Calculated properties

[r2SCAN ΔSCF] β-Ga2O3, complex formed by a F-for-O substitution and a N-for-O substitution, charge 0, on the O site with 3 Ga at 1.84 to 1.94 Å and the O site with 4 Ga at 1.87 to 2.07 Å, atom: F with 3 Ga at 1.88 to 2.25 Å, part of the defect (remark: such values missed their lab check, which had only other elements): F 1s core-level shift with respect to F_O in the +1 charge state = -0.71 eV, F 1s initial-state CLS vs. F_O (q = +1) = -0.72 eV, final-state screening term in ΔE_B(F 1s) relative to F_O(q = +1) = 0.01 eV
[PBEsol ΔSCF on r2SCAN geometries] alpha-quartz SiO2, complex formed by a C-for-Si substitution and a F-for-O substitution, charge -1, atom: F with 1 Si at 1.66 Å, part of the defect (remark: such values missed their lab check, which had only other elements): F 1s core-level shift with respect to F_O in the +1 charge state = -6.23 eV
[r2SCAN ΔSCF on r2SCAN+rVV10 geometries] bare alpha-Al2O3 (0001), F atom (in F4Mo; bonded to Mo; one of 3 alike) of reacted MoF6 (split into F4Mo (on Al and O) and 2 × F (on Al)), coverage 0.73 per nm² (remark: not checked against measurements; other products may be lower; less sure, as electrons probably drifted into a level that the hole pulls down): F 1s core-level shift with respect to Mo-bound F in gaseous MoF6 = -3.08 eV, final-state component ΔE_final of the F 1s shift from F bonded to Mo in MoF6 gas = -1.73 eV
[PBEsol ΔSCF on r2SCAN+rVV10 geometries] hydroxyl-covered monoclinic HfO2(-111) with OH densities of 2.3 nm⁻² (terminal) and 2.3 nm⁻² (bridging), F atom (bonded to Hf of the surface) of reacted XeF2 (split into Xe (on Hf) and 2 × F (on Hf)), coverage 0.76 per nm² (remark: not checked against measurements; other products may be lower): F 1s core-level shift with respect to Xe-bound F in gaseous XeF2 = -2.70 eV
[RPBE ΔSCF on r2SCAN+rVV10 geometries] CoSi2(111) without adsorbates, its outer trilayer consisting of one Co plane between two Si planes, F atom (bonded to C; F-C 1.37 Å; one of 4 alike) of intact adsorbed hexafluorobutadiene, coverage 0.91 per nm² (remark: not checked against measurements; at best metastable, as a reacted form is lower): shift in fluorine 1s binding energy, referred to the vacuum level by adding the adsorbate-free surface's work function, from that of C-bonded F lying 1.31 Å from its heavy neighbor in C4F6 vapor = -3.63 eV
[RPBE ΔSCF on r2SCAN+rVV10 geometries] bare Ru(0001), F atom (in F5Mo; bonded to Mo) of the adsorbed product of the step MoF6 → MoF5* + F*, coverage 0.99 per nm² (remark: not checked against measurements; the product may have lower forms): chemical shift of the fluorine 1s binding energy relative to fluorine bonded to molybdenum in MoF6 vapour, corrected by adding the work function of the adsorbate-free surface = -4.09 eV
[RPBE ΔSCF on r2SCAN+rVV10 geometries] (111) surface of iridium with 25% of its fcc hollows occupied by oxygen in a 2×2 superstructure, F atom (bonded to Ir of the surface; one of 2 alike) of reacted XeF2 (split into Xe (on Ir) and 2 × F (on Ir)), coverage 0.98 per nm² (remark: not checked against measurements; other products may be lower): chemical shift of the fluorine 1s binding energy relative to fluorine bonded to xenon in XeF2 vapour, corrected by adding the work function of the adsorbate-free surface = -3.85 eV
[r2SCAN ΔSCF on r2SCAN+rVV10 geometries] β-Si3N4(0001) with 6.0 NH2 and 6.0 NH per nm², F atom (bonded to Ti; one of 2 alike) of intact adsorbed TiF4, coverage 0.67 per nm² (remark: not checked against measurements): F 1s core-level shift with respect to Ti-bound F in gaseous TiF4 = -4.06 eV, ΔBE_initial(F 1s) vs. F bonded to Ti in TiF4(g) = -2.67 eV, final-state component ΔE_final of the F 1s shift from F bonded to Ti in TiF4 gas = -1.39 eV
[PBEsol ΔSCF on r2SCAN+rVV10 geometries] RuAl(110) (clean surface), F atom (bonded to Al and Ru of the surface) of reacted SF4 (split into FS (on Ru), F (on Al) and 2 × F (on Al and Ru)), coverage 1.00 per nm² (remark: not checked against measurements; other products may be lower): shift in fluorine 1s binding energy, referred to the vacuum level by adding the adsorbate-free surface's work function, from the average for nonequivalent S-bonded F atoms in SF4 vapor = -4.86 eV
[PBEsol ΔSCF on r2SCAN+rVV10 geometries] bare (0001)-oriented cobalt surface, F atom (in F5Mo; bonded to Mo) of the adsorbed product of the step MoF6 → MoF5* + F*, coverage 1.19 per nm² (remark: not checked against measurements; the product may have lower forms): chemical shift of the fluorine 1s binding energy relative to fluorine bonded to molybdenum in MoF6 vapour, corrected by adding the work function of the adsorbate-free surface = -4.57 eV
[r2SCAN ΔSCF on r2SCAN+rVV10 geometries] bare C54-phase TiSi2(001), F atom (in F3S; bonded to S; F-S 1.59 Å; one of 2 alike) of reacted SF6 (split into F3S (on Si) and 3 × F (on Ti)), coverage 0.64 per nm² (remark: not checked against measurements; the thin slab distorts; the surface is metastable, as it has a lower form; other products may be lower): chemical shift of the fluorine 1s binding energy relative to fluorine bonded to sulfur in SF6 vapour, corrected by adding the work function of the adsorbate-free surface = -4.74 eV, F 1s XPS shift due to initial-state effects, relative to S-bound F in SF6 vapor, after adding the work function of the surface without adsorbate = -1.20 eV, F 1s BE shift due to final-state effects, referenced to F bound to S in SF6 vapor (WF of the adsorbate-free surface added to the BE) = -3.54 eV
[PBEsol ΔSCF on r2SCAN geometries] m-ZrO2, complex formed by a F-for-O substitution and F in an interstitial position, charge 0, on the O site with 3 Zr at 2.05 to 2.16 Å, atom: F with 3 Zr at 2.20 to 2.35 Å, 1 F at 2.24 Å and 5 O at 2.39 to 2.63 Å, part of the defect (remark: such values missed their lab check, which had only other elements): F 1s core-level shift with respect to F_O in the +1 charge state = -0.98 eV
[r2SCAN ΔSCF on r2SCAN+rVV10 geometries] bare (110)-oriented tungsten surface, F atom (bonded to C; one of 5 alike) of intact adsorbed hexafluoroacetylacetone (enol), coverage 0.88 per nm² (remark: not checked against measurements): core-level F 1s binding-energy shift (relative to F bonded to C in gaseous Hhfac, 1.34 Å from its heavy neighbour, after adding the adsorbate-free surface's work function) = -2.08 eV, initial-state part of the F 1s shift (relative to F bonded to C in gaseous Hhfac, 1.34 Å from its heavy neighbour, after adding the adsorbate-free surface's work function) = -0.12 eV, final-state (screening) part of the F 1s shift (relative to F bonded to C in gaseous Hhfac, 1.34 Å from its heavy neighbour, after adding the adsorbate-free surface's work function) = -1.96 eV
[r2SCAN ΔSCF on r2SCAN+rVV10 geometries] Si-terminated (0001) surface of 4H-SiC with one hydrogen atom adsorbed on each terminal Si, F atom (in CHF2; bonded to C; one of 2 alike) of reacted CF2 (turned into CHF2 (with H from the slab, on Si)), coverage 1.02 per nm² (remark: not checked against measurements; other products may be lower): F 1s core-level shift with respect to C-bound F in gaseous CF2 = -3.91 eV, ΔBE_initial(F 1s) vs. F bonded to C in CF2(g) = -1.81 eV, final-state component ΔE_final of the F 1s shift from F bonded to C in CF2 gas = -2.10 eV
[PBEsol ΔSCF on r2SCAN+rVV10 geometries] Mo(110), with half a layer of O in threefold hollows (2×1), F atom (in F3S; bonded to S; F-S 1.55 Å; one of 2 alike) of reacted SF6 (split into F3S (on O) and 3 × F (on Mo)), coverage 0.89 per nm² (remark: not checked against measurements; other products may be lower): chemical shift of the fluorine 1s binding energy relative to fluorine bonded to sulfur in SF6 vapour, corrected by adding the work function of the adsorbate-free surface = -2.42 eV
[PBEsol ΔSCF on r2SCAN geometries] ZnGaInO4 [No. 10], F in an interstitial position, Ga and Zn ordered in rows, charge -1, atom: F with 1 Ga at 1.96 Å, 2 Zn at 2.02 Å and 6 O at 2.35 to 2.43 Å, part of the defect (remark: such values missed their lab check, which had only other elements): F 1s core-level shift with respect to F_O in the +1 charge state = -2.09 eV
[PBEsol ΔSCF on r2SCAN+rVV10 geometries] bare NiSi(010), in the setting Pnma, whose b is the shortest axis, F atom (bonded to Si of the surface) of reacted CF3 (split into CF2 (on Si) and F (on Si)), coverage 0.89 per nm² (remark: not checked against measurements; the thin slab distorts; the surface is metastable, as it has a lower form; other products may be lower): chemical shift of the fluorine 1s binding energy relative to fluorine bonded to hydrogen in HF vapour, corrected by adding the work function of the adsorbate-free surface = -4.64 eV
[RPBE ΔSCF on r2SCAN+rVV10 geometries] bare (111)-oriented copper surface, F atom (bonded to 3 Cu of the surface) of reacted GeF4 (split into F3Ge (on Cu) and F (on Cu)), coverage 1.14 per nm² (remark: not checked against measurements; other products may be lower): chemical shift of the fluorine 1s binding energy relative to fluorine bonded to germanium in GeF4 vapour, corrected by adding the work function of the adsorbate-free surface = -5.96 eV
[r2SCAN ΔSCF] rutile SnO2, complex formed by a F-for-O substitution and a vacant Sn site, charge -3, atom: F with 2 Sn at 2.04 to 2.08 Å, part of the defect (remark: such values missed their lab check, which had only other elements): F 1s core-level shift with respect to F_O in the +1 charge state = -2.27 eV, F 1s initial-state CLS vs. F_O (q = +1) = -2.49 eV, final-state screening term in ΔE_B(F 1s) relative to F_O(q = +1) = 0.22 eV
[HSE06 ΔSCF on r2SCAN+rVV10 geometries] bare Si(100), with buckled dimers (p(2×2)), F atom (bonded to Ta, and to Si of the surface) of intact adsorbed TaF5, coverage 0.85 per nm² (remark: not checked against measurements; partly dissociated, with a bond stretched by over 18%): F 1s XPS chemical shift with respect to the F atom of gas-phase TaF5 that is bound to Ta and lies 1.88 Å from its non-hydrogen neighbour = -1.40 eV
[PBEsol ΔSCF on r2SCAN+rVV10 geometries] bare (111)-oriented rhodium surface, F atom (bonded to S; one of 2 alike) of intact adsorbed SF4, coverage 1.01 per nm² (remark: not checked against measurements): shift in fluorine 1s binding energy, referred to the vacuum level by adding the adsorbate-free surface's work function, from that of S-bonded F lying 1.56 Å from its heavy neighbor in SF4 vapor = -4.94 eV
[RPBE ΔSCF on r2SCAN+rVV10 geometries] NiAl(110) (clean surface), F atom (in F5W; bonded to W, and to Al of the surface; F-W 2.12 Å, F-surface Al 1.83 Å) of reacted WF6 (split into F5W (on Al and Ni) and F (on Al)), coverage 1.08 per nm² (remark: not checked against measurements; other products may be lower): chemical shift of the fluorine 1s binding energy relative to fluorine bonded to tungsten in WF6 vapour, corrected by adding the work function of the adsorbate-free surface = -3.57 eV